Computed values

Within r²SCAN, an In atom (neighbours O at 2.06, 2.11, 2.13 and 2.17 Å; H at 1.89 Å; nearest metal Zn at 2.99 Å; 1.89 Å from the defect) at an O vacancy holding one H (charge +1; as H on metal; the missing O was bonded to 3 In and 1 Zn; nearest metals In at 2.1 Å, In at 2.2 Å, In at 2.6 Å, Zn at 3.3 Å and In at 3.4 Å) in amorphous oxide of In and Zn in the atomic ratio 5:1 (remark: not checked against measurements; a learned potential made the glass; without the cell's charged background, about 0.2 eV higher per unit of positive charge; with the core hole its sign may differ) is found to have an initial-state In 1s binding energy relative to the average for indium in the defect-free film of 0.29 eV and an initial-state In 1s core-level shift (CLS) from the same atom's binding energy in the pristine structure of 0.29 eV.
Within r²SCAN, an In atom (bonded to 6 O; 3.48 Å from the defect) at an O vacancy (charge +2; the missing O was bonded to 3 In and 1 Zn; nearest metals In at 2.5 Å, In at 2.6 Å, Zn at 2.7 Å, In at 2.9 Å and In at 3.4 Å) in amorphous multicomponent oxide with In, Ga and Zn cations in a mole ratio of 3:1:1 (remark: not checked against measurements; a learned potential made the glass; without the cell's charged background, about 0.2 eV higher per unit of positive charge; with the core hole its sign may differ) is found to have an initial-state In 1s binding energy relative to the average for indium in the defect-free film of 0.12 eV and an initial-state In 1s core-level shift (CLS) from the same atom's binding energy in the pristine structure of 0.09 eV.
An In atom (bonded to 5 O; 2.98 Å from the defect) at interstitial H (charge +1; as a hydroxyl; nearest metals Ga at 2.2 Å, In at 2.6 Å, In at 3.0 Å, Ga at 3.1 Å and In at 3.2 Å) in amorphous In-Ga oxide (In:Ga = 3:1) was studied in r²SCAN (remark: not checked against measurements; a learned potential made the glass; without the cell's charged background, about 0.2 eV higher per unit of positive charge; with the core hole its sign may differ), where its initial-state In 1s binding energy relative to the average for indium in the defect-free film equals 0.54 eV and its initial-state In 1s core-level shift (CLS) from the same atom's binding energy in the pristine structure equals 0.18 eV.
An In atom (bonded to 6 O; 3.76 Å from the defect) at an O vacancy (charge +2; the missing O was bonded to 2 In and 2 Zn; nearest metals Zn at 2.4 Å, In at 2.5 Å, Zn at 2.7 Å, In at 2.8 Å and Zn at 2.9 Å) in amorphous oxide of In and Zn in the atomic ratio 1:1 was studied in r²SCAN (remark: not checked against measurements; a learned potential made the glass; without the cell's charged background, about 0.2 eV higher per unit of positive charge; with the core hole its sign may differ), where its initial-state In 1s binding energy relative to the average for indium in the defect-free film equals -0.03 eV and its initial-state In 1s core-level shift (CLS) from the same atom's binding energy in the pristine structure equals 0.20 eV.